the reaction MoO2Br2* → MoOBr2* + O* on Mo(110) precovered with 8.0 O per nm², 1.12 nm² cell | r2SCAN+rVV10//rev-vdW-DF2 (remark: the same calculation in rev-vdW-DF2 missed its lab check on clean surfaces' barriers; the layer rearranges into a higher form than its reference, and a lower one may exist; it may split as it lands; the barrier may be far too high, as the path may not begin at the reactant's lowest pose; the saddle has no imaginary mode on a rigid slab) | transition-state energy relative to the adsorbed reactant: 0.52 eV
the reaction CHCCHCCHCO* → CHCCHCCH* + CO* on Ru(0001) | optB88-vdW//rev-vdW-DF2 (remark: the same calculation in rev-vdW-DF2 missed its lab check) | transition-state energy relative to the adsorbed reactant: 0.92 eV